DFT results

Q: What does HSE06 give for the (110) surface plane of InS6Sm3 (space group #58) (top layer InS2 (out of In2S2), then S, from the bulk band edges) (remark: 4f levels left out)?
A: The E_vac − E_CBM is 4.9 eV.

Task: estimate the r2SCAN+rVV10 result for the (021) surface plane of CdC10N2H8I2 (space group #65) (top layer 4 H, then C4I, from the bulk band edges).
Answer: ionization potential (IP) 6.0 eV

Task: estimate the r2SCAN result for a calcium atom occupying a zirconium lattice site adjacent to a hafnium atom occupying a zirconium lattice site in monoclinic O2Zr (remark: the host may rearrange around Ca_Zr–Hf_Zr(0); the host may rearrange around Ca_Zr(0)).
Answer: pair binding energy for Ca_{Zr}^0 + Hf_{Zr}^0 -> (Ca_{Zr}-Hf_{Zr})^0 (positive means attraction) 0.01 eV

Task: estimate the r2SCAN result for a dilute Si solute in IrPdB (space group Fdd2) (remark: it replaces B).
Answer: enthalpy of dissolution per solute atom at saturation 0.68 eV and volume change ΔV 8.4 Å³ per solute atom

Q: What does HSE06 give for the (010) surface plane of Ca2GaTe5Y (space group #36) (top layer Te, then Te, from the bulk band edges)?
A: The ionization potential (IP) is 6.0 eV.

Task: estimate the r2SCAN result for the (100) surface plane of cubic MgO6Pb2W (top layer half a plane of Pb2O2, then MgWO4, from the bulk band edges).
Answer: ionization potential (IP) 5.9 eV

Q: What does r2SCAN give for Mg2SSe2Zn (space group #36)?
A: The ΔE_hull is 30 meV atom⁻¹, the cohesive energy (E_coh) is 3.45 eV/atom and the mass density is 3.53 g/cm3.

Q: What does r2SCAN with HSE06 band edges give for an aluminum monovacancy in AlLaO3 (space group #63) (4c site (0, 0.41, 0.25))?
A: The emission bandwidth at 300 K for electron capture by a center of charge -2 is 0.71 eV.

Task: estimate the r2SCAN with HSE06 band edges result for a fluorine monovacancy in FMgSbSr (space group #129).
Answer: ε(0/+1) − E_v 1.23 eV and E_c − ε(0/+1) 0.46 eV

Q: What does r2SCAN give for a neutral oxygen monovacancy in BaOSZn (space group #63) (O-rich)?
A: The defect formation energy is 4.7 eV.

Task: estimate the r2SCAN+rVV10 result for the (001) surface plane of CuGaTe4Zn2 (space group #121) (top layer half a plane of Zn, then 2 Te).
Answer: change in distance of the outermost Zn atoms from the slab midplane on relaxation -1.39 Å

Q: What does r2SCAN give for SnGeO4 (space group I41md)?
A: The shortest Ge–O bond length is 1.87 Å and the shortest Sn–O bond length is 2.02 Å.